{"compound": "L10 RhMn", "space_group": "#123", "method": "DFT-r2SCAN", "ΔEf [eV per atom]": -0.43}
{"compound": "cubic MgGeF6", "space_group": "#225", "system": "at the lattice parameters of MgTiF6", "method": "evGW@r²SCAN", "theoretical band gap [eV]": 12.14}